Computed values

r2SCAN predicts that rhombohedral LuZrCN (R3m, No. 160) has a formation energy of -1.44 eV/atom. r2SCAN+rVV10 gives PtInS4 (P-3) a density of 5.31 g/cm³, an energy above competing phases of 45 meV/atom and a cohesive energy of 4.01 eV/atom. DD-r2SCANH gives orthorhombic AlF3 (Pnma, No. 62) a calculated band gap of 13.22 eV. Experimentally, AlF3 (R-3c) has a band gap of 11.0 eV (approximate value). r2SCAN predicts that tetragonal Mn6AlSi (P4/mmm, No. 123) has a density of 6.30 g/cm³, an energy above competing phases of 1 meV/atom, a cohesive energy of 3.69 eV/atom and a states at Fermi level of 0.55 per eV per atom. r2SCAN gives orthorhombic TiCu3Au2 (Cmcm, No. 63) a volume of 14.2 Å³/atom. r2SCAN predicts that Cs2Au2CdBi2 (C2/m) has a formation energy of -0.37 eV/atom. r2SCAN predicts that monoclinic Cr4Si3 (P2, No. 3) has a density of 5.61 g/cm³, an energy above competing phases of 45 meV/atom, a cohesive energy of 4.17 eV/atom and a states at Fermi level of 0.49 per eV per atom. PBEsol+U+V gives monoclinic CuHgO2 (P2_1/c, No. 14) (element: Cu) a mean U by linear response of 9.47 eV, a mean V to the ligands by linear response of 1.11 eV and a d share of the valence-band top by PBEsol+U+V of 10 %. r2SCAN predicts that hexagonal Zr2Be2SiB (P-62m, No. 189) has a formation energy of -0.70 eV/atom. r2SCAN+rVV10 gives trigonal Ni2MoSe5 (P-3, No. 147) a volume of 18.8 Å³/atom. PBEsol+DMFT at 600 K, paramagnetic predicts that Sr5V6O18 (Cmmm) (double counting: following, bands: pbesol, kelvin: 600) has a paramagnet's gap by DMFT of 0.0 eV, a mass enhancement by DMFT of 1.41, an electronic heat capacity coefficient γ by DMFT, per formula unit of 32.6 mJ/(mol K²), a paramagnet's largest lasting local moment along one axis by DMFT of 0.26 μB and a largest instantaneous local moment along one axis by DMFT of 1.53 μB. r2SCAN+U gives orthorhombic CuCrO4 (Cmcm, No. 63) a calculated band gap of 0.70 eV.